Formula & Space group & Theory & Remark & Result \\
\hline
tetragonal SnAu3Ba2Ge4 & P-4m2, no. 115 & DFT (r2SCAN) & - & Ba 5p orbital occupancy per atom 6.0; barium 5p band centre (filled states only, Fermi level at zero) -13.62 eV; Au 5d orbital occupancy per atom 9.6; gold 5d band centre (filled states only, Fermi level at zero) -4.91 eV; Sn 5s orbital occupancy per atom 1.5; tin 5s band centre (filled states only, Fermi level at zero) -7.40 eV \\
monoclinic C2H8Cl2CuN4 & C2/c, no. 15 & r2SCAN+rVV10 shifted to the HSE06 gap & - & n_∞ 1.76; electronic part of the relative permittivity (ε_el) 3.08; index of refraction n for 589 nm light 1.82; Δn(λ → ∞) 0.277; birefringence Δn at 589 nm 0.341; V_d 12 \\
monoclinic IrRb4O4 & C2/m, no. 12 & DFT (r2SCAN) & - & oxygen electric field gradient (V_zz) -7.35 ×10²¹ V/m²; O-site field-gradient asymmetry parameter 0.08; O quadrupolar coupling constant C_Q (absolute value) 4.55 MHz; highest ν_NQR(O) 1.36 MHz \\
Zr2WIn & P4/mmm & DFT (r2SCAN) & - & mean Zr Bader volume 15.6 Å3; mean W Bader volume 25.1 Å3; mean In Bader volume 25.7 Å3 \\
Sc2Pt4AlSi3 & P-4m2 & DFT (r2SCAN) & - & Pt–Si nearest-neighbor distance 2.31 angstrom; Pt–Al nearest-neighbor distance 2.47 angstrom; Sc–Si nearest-neighbor distance 2.98 angstrom \\
trigonal AcRb3Sb2O6 & P-3m1, no. 164 & DFT (r2SCAN) & - & atomic volume 22 Å^3/atom \\
tetragonal Ag4TiHf & P4/mmm, no. 123 & DFT (r2SCAN) & - & bare Drude plasma energy 2.86 eV; smallest principal Drude plasma energy ħω_p 2.22 eV; lowest plasmon energy ħω_pl 10.68 eV; fraction of incident sunlight absorbed by an opaque specimen 47 %; luminous transmittance of a 10 nm thick film 26 %; width of the hyperbolic region 0.00 eV \\
tetragonal Pd3RhLa2As4 & P-4m2, no. 115 & DFT (r2SCAN) & - & bare Drude plasma energy 3.55 eV; smallest principal Drude plasma energy ħω_p 2.71 eV; lowest plasmon energy ħω_pl 13.65 eV; fraction of incident sunlight absorbed by an opaque specimen 46 %; luminous transmittance of a 10 nm thick film 32 %; width of the hyperbolic region 0.00 eV \\
tetragonal Zn11Ca & I4_1/amd, no. 141 & DFT (r2SCAN) & - & bare Drude plasma energy 4.34 eV; smallest principal Drude plasma energy ħω_p 3.99 eV; lowest plasmon energy ħω_pl 11.75 eV; −ε_1/ε_2 at 633 nm 0.32; fraction of incident sunlight absorbed by an opaque specimen 29 %; luminous transmittance of a 10 nm thick film 9 % \\
orthorhombic InMgLaTe3 & Cmcm, no. 63 & r2SCAN+rVV10 & - & conduction-band effective mass 0.67 m_e \\
monoclinic ThMgK2Te4 & P2/m, no. 10 & r2SCAN+rVV10 & - & hole effective mass along the a axis 0.39 m_e; hole effective mass along the b axis 2.3 m_e; hole effective mass perpendicular to the ab plane 3.5 m_e \\
cubic IrRhScY & F-43m, no. 216 & DFT (r2SCAN) & - & shear modulus 45.8 GPa; elastic modulus 124 GPa; negative ratio of transverse to axial strain 0.36; D_calc 9.76 g/cm^3; bulk modulus 144 GPa; universal elastic anisotropy (A_U) 0.13 \\
tetragonal Au14CuPd & P4/mmm, no. 123 & DFT (r2SCAN) & - & Pd 4d contribution to N(E_F) in states per eV per Pd atom 0.34; Cu 3d contribution to N(E_F) in states per eV per Cu atom 0.086; Au 5d contribution to N(E_F) in states per eV per Au atom 0.085 \\
tetragonal Pd6MoMg & P4/mmm, no. 123 & DFT (r2SCAN) & metallic, and in good metals electrons carry most of the heat & Wiedemann–Franz electronic thermal conductivity at room temperature 23 W/(m·K); bulk modulus divided by modulus of rigidity 2.11; longitudinal sound velocity v_L 5.23 km s⁻¹; transverse wave speed c_T 2.82 km s⁻¹; average acoustic velocity 3.15 km s⁻¹; T_D 380 K; minimum lattice thermal conductivity 1.0 W/(m·K) \\
CrMnIrAl & F-43m & DFT (r2SCAN) & - & net magnetic moment μ 0.3 μ_B/atom \\
CuAl2Br8 & C2/m & r2SCAN+rVV10 shifted to the HSE06 gap & - & refractive index (589 nm, 35° from c) 1.97; refractive index n along [010] at λ = 589 nm 2.04; refractive index at 589 nm in a direction 38° from the a axis 2.23 \\
orthorhombic Na2SiAs2 & Ibam, no. 72 & r2SCAN + spin-orbit coupling & - & valence-band spin splitting Δ_v 0.00 meV; valence-band spin-splitting strength α_v 0.00 eV Å; spin-orbit-induced spin splitting in the conduction band 0.00 meV; conduction band spin splitting parameter α_c 0.00 eV Å \\
monoclinic SnRh2La2 & C2/c, no. 15 & DFT (r2SCAN) & - & mean La Bader volume 22.4 Å3; mean Rh Bader volume 23.4 Å3; mean Sn Bader volume 25.8 Å3 \\
orthorhombic La4Sb3As & Cmmm, no. 65 & r2SCAN+rVV10 & - & 400–700 nm absorption cross section per volume of a sphere in water in the small-particle limit 11 μm²/μm³; 700–1350 nm absorption cross section per volume of a sphere in water in the small-particle limit 4.9 μm²/μm³ \\
trigonal GaLaI & P-3m1, no. 164 & r2SCAN+rVV10 & - & calculated fundamental gap including spin–orbit effects 0.00 eV \\
monoclinic Pd4ZrHf2Sb4 & Pm, no. 6 & DFT (r2SCAN) & - & formation energy from the elements -0.7 eV/atom \\
orthorhombic Al2MgY2 & Cmmm, no. 65 & DFT (r2SCAN) & - & 400–700 nm absorption cross section per volume of a sphere in water in the small-particle limit 19 μm²/μm³; 700–1350 nm absorption cross section per volume of a sphere in water in the small-particle limit 4.7 μm²/μm³ \\
tetragonal AlCu3Y2Ge4 & P-4m2, no. 115 & DFT (r2SCAN) & - & ρλ along the worst axis 109 ×10⁻¹⁶ Ω m² \\
trigonal Co2Tl3KCl8 & P-3m1, no. 164 & r2SCAN+U+rVV10 & - & band center ε_3d − E_VBM of occupied Co states -2.68 eV; Cl 3p orbital occupancy per atom 5.6; band center ε_3p − E_VBM of occupied Cl states -1.71 eV \\